Simulation summary

With r2SCAN meta-GGA, we obtain for Al2ZnLa4 (space group R-3m) a formation energy of -0.3 eV per atom. Calculations on Al3CrLa2 (space group P63/mmc) with HSE06 hybrid DFT (remark: doubtful: it includes the strain energy of another functional's geometry) yield a formation energy of -0.4 eV per atom. With BEEF-vdW, we obtain for Zr3S2Se4 (space group P3m1) a formation energy of -1.4 eV per atom. With DFT-LDA, we obtain for chalcopyrite TlAgS2 a formation energy of -0.2 eV per atom. With GGA-PBEsol, we obtain for SnCs2Cl3Br (space group I4mm) a formation energy of -1.6 eV per atom. Calculations on TiTl2LiCl6 (space group P-3m1) with r2SCAN meta-GGA yield a formation energy of -1.7 eV per atom. With r2SCAN meta-GGA, we obtain for ZnTi2Zr3 (space group P4/mmm) a formation energy of 0.0 eV per atom. With HSE06+D3(BJ), we obtain for TiGeTe4 (space group Cmc21) (remark: doubtful: it includes the strain energy of another functional's geometry) a formation energy of -0.4 eV per atom. With r2SCAN+rVV10, we obtain for Mg4SnTe5 (space group Imm2) (remark: doubtful: it includes the strain energy of another functional's geometry) a formation energy of -0.8 eV per atom. Calculations on Ni3Co3Mn (space group P63/m) with r2SCAN meta-GGA yield a formation energy of -0.1 eV per atom. Calculations on IrCuO4 (space group I41md) with HSE06 hybrid DFT (remark: doubtful: it includes the strain energy of another functional's geometry) yield a formation energy of -0.4 eV per atom. With r2SCAN+SOC, we obtain for InAuSb (space group F-43m) (remark: doubtful: it includes the strain energy of another functional's geometry) a formation energy of -0.1 eV per atom. Calculations on Mo2GeSi3 (space group P4mm) with MACE-MPA-0 (machine-learned potential) yield a formation energy of -0.4 eV per atom. With GGA-PBEsol, we obtain for La2ScAg (space group P4mm) a formation energy of -0.1 eV per atom. With HSE06 hybrid DFT, we obtain for ScGeSe (space group P4/nmm) a formation energy of -1.2 eV per atom. Calculations on SnGe4Te5 (space group Cm) with GGA-PBEsol yield a formation energy of -0.1 eV per atom. Calculations on TiTa2C2 (space group C2/c) with GGA-PBEsol yield a formation energy of -0.7 eV per atom. With MS-B86bl, we obtain for Zr3O2Se3Te (space group Cm) (remark: doubtful: it includes the strain energy of another functional's geometry) a formation energy of -1.8 eV per atom. Calculations on IrRuLa4 (space group Cmmm) with WC (remark: doubtful: it includes the strain energy of another functional's geometry) yield a formation energy of -0.3 eV per atom. With GGA-PBEsol, we obtain for CrMo3 (space group P4/mmm) a formation energy of 0.1 eV per atom. Calculations on Mg2CdS2Se (space group Cmc21) with HSE06 hybrid DFT yield a formation energy of -1.3 eV per atom. Calculations on AlPd2LaMg (space group P4/nmm) with HSE06 hybrid DFT (remark: doubtful: it includes the strain energy of another functional's geometry) yield a formation energy of -0.9 eV per atom. With r2SCAN meta-GGA, we obtain for CoMnCaBaO5 (space group I4/mmm) a formation energy of -2.4 eV per atom. With r2SCAN-L, we obtain for Mo2Hf2C3Si (space group P3m1) (remark: doubtful: it includes the strain energy of another functional's geometry) a formation energy of -0.5 eV per atom.